Formula  Symmetry  Method  Atomic volume [Å³/atom]
ZnCu2SiSe4  #7  r2SCAN+rVV10  21